Calculated properties

We ran DFT (r2SCAN) on Ti2GaC (No. 160) (uniaxial ε_[1-100] = +2%, ε_⊥ = 0) and found that its avg. NN distance r_NN is 2.291 angstrom, its shortest Ti–neighbor distance in the first coordination shell is 2.096 angstrom and its d_max from Ti to its first coordination shell is 2.147 angstrom.
We ran DFT (PBEsol) on In2Al2B3N7 (No. 44) and found that its volume per atom is 9.4 Å3/atom.
We ran SevenNet-l3i5 (machine-learned potential) on PuAsTe (No. 129) (remark: doubtful: it relaxed to a cell whose proportions differ from the given one's by over 8%) and found that its ΔH_f is -1.02 eV/atom.
We ran DFT (r2SCAN) on CsRbMgCrH6 (No. 156) (spins antiparallel between neighbouring (0001) planes) and found that its cell parameter a is 6.227 angstrom, its c lattice constant is 5.017 angstrom, its density ρ is 2.964 g/cm³ and its avg. NN distance r_NN is 2.059 angstrom.
When Ba3HfTi2O9 (Amm2) (-1.5% biaxial strain in the (010) plane) is calculated with PET-OMat-S (machine-learned potential), the volume per atom is 13.8 Å3/atom.
We ran r²SCAN+rVV10 on RhCu3Al3 (No. 160) (remark: doubtful: it includes the strain energy of another functional's geometry) and found that its ΔH_f is -0.25 eV/atom.
We ran DFT (r2SCAN) on Co2Pd3Pt3 (Fmmm) (remark: not the ground state) and found that its DOS near E_F (about ±0.4 eV) is 0.978 states/eV per atom and its highest spin magnetic moment among all atomic sites is 2.384 μ_B.
When Au3Sn4 (R-3m) is calculated with SevenNet-l3i5 (machine-learned potential), the G_H is 6.67 GPa, the E_VRH is 19.28 GPa, the elastic stiffness c11 is 67.10 GPa, the elastic stiffness c12 is 54.05 GPa, the elastic stiffness c13 is 55.29 GPa and the elastic stiffness c33 is 64.28 GPa.
When Li12As2BiP (No. 44) (ε_[010] = -2.4%, uniaxial) is calculated with hybrid DFT (HSE06), the calculated minimum direct band gap is 1.901 eV.
We ran DFT (r2SCAN) on CsRbPdSe2 (No. 12) (C2/m ordering, 36% unlike pairs) and found that its energy per atom referenced to the C2/m-ordered phase with 71% unlike pairs is -4.450 meV per atom.
We ran DFT (PBEsol) on Ag4PdCu3 (No. 12) and found that its ΔH_f is 0.06 eV/atom.
When SrCu2SiTe4 (No. 23) is calculated with DFT (PBEsol), the 589 nm reflectivity is 39.65 %, the index of refraction n for 589 nm light is 3.984, the extinction coefficient κ (λ = 589 nm) is 1.251, the index of refraction n for 193 nm light is 1.271 and the extinction coefficient κ (λ = 193 nm) is 2.150.